DFT results

methylated amorphous SiO₂ with 2.8 Si-CH₃/nm² and 1.4 OH/nm² (model of SiOCH), reaction EtSH → SEt* + H* (by S-H scission, opening one of the surface's Si-O bonds; EtSH = ethanethiol), 10 Pa gas pressure, 1.45 nm² cell
functional: transition-state theory on optB88-vdW//r2SCAN+rVV10
remark: r2SCAN+rVV10 missed its lab check on sticking probabilities; one patch of a glass that a learned potential made; the slab may have a lower form
Arrhenius activation energy of the reaction from the adsorbed state at 250 °C: 1.51 eV
base-10 logarithm of the unimolecular rate constant from the adsorbed state in s⁻¹ at 250 °C: -3.4
log10(k_rev/s⁻¹) at 250 °C: 3.2
log₁₀ of the forward reaction rate per surface site (s⁻¹) at 250 °C, back reaction ignored: -8.6